amorphous InGaZnO4 of low density (5.24 g/cm³), In atom (bonded to 6 O; to 5 O without the defect; 2.57 Å from the defect) at an O vacancy holding two H (charge +2; as one H on metal and a hydroxyl; the missing O was bonded to 2 Ga and 1 Zn; nearest metals Ga at 1.9 Å, Ga at 1.9 Å, Zn at 2.6 Å, In at 3.6 Å and Ga at 3.8 Å) by r2SCAN (remark: not checked against measurements; a learned potential made the glass; without the cell's charged background, about 0.2 eV higher per unit of positive charge; with the core hole its sign may differ) → initial-state In 1s binding-energy shift (relative to its element's mean in the defect-free film) 0.13 eV, initial-state In 1s binding-energy shift (relative to the same atom without the defect) 0.16 eV